[vdW-DF-C09] ordered Ba0.75Ca0.25S (Cmmm, No. 65): hole eff. mass (directional harmonic avg.) = 0.506 m_e
[DD-RSH-CAM] SrOF (C2/m, No. 12), constrained to the CaOF lattice: computed band gap = 9.21 eV
[DFT-PBEsol] HfZr5N6 (P-6m2, No. 187): electronic DOS in a window of about ±0.4 eV centered on the Fermi energy = 0.266 states/eV per atom, Hill-averaged shear modulus GH = 159.8 GPa, modulus of elasticity (Hill average) = 399.7 GPa, C11 = 509.6 GPa, C12 = 149.0 GPa, C13 = 134.9 GPa
[MS1] AlGa3S4Te2 (Cm, No. 8): mean atomic volume = 26.5 Å3/atom
[DFT-PBEsol] CuAl2AsTe2 (I-4m2, No. 119): mean atomic volume = 25.5 Å3/atom
[r2SCAN0] CrP2 (chromium diphosphide) (P6_3/mmc, No. 194): computed band gap = 1.49 eV
[optPBE-vdW] Mg2Cd2SeS3 (P1, No. 1): mean atomic volume = 24.6 Å3/atom
[DFT-PBEsol] BaMgTl2Cl6 (R-3), on the lattice of SrMgTl2Cl6: computed band gap = 3.88 eV
[sX-LDA] Ga2Si2O7 (C2/m, No. 12): computed minimum direct band gap = 5.552 eV
[DFT-r2SCAN] TiCoZn (Cmcm): crystal density = 7.202 g cm⁻³, avg. NN distance rNN = 2.477 angstrom, a = 3.953 angstrom, b-axis length = 8.233 angstrom, lattice parameter c = 4.880 angstrom, average nearest-neighbor distance at the 15-coordinate Ti site = 2.837 angstrom
[DFT-PBEsol] K2Zn2STe2 (C2/m, No. 12): polycrystalline shear wave velocity = 1.666 km/s, Debye temperature from elastic constants = 180.1 K
[DFT-PBEsol] ordered Cd0.6Zn0.4Te (I-4m2, No. 119): electron effective mass m* = 0.07 m_e